* Hg₃Pb₂Se₅ in R3m: LDA calculated bandgap 0.00 eV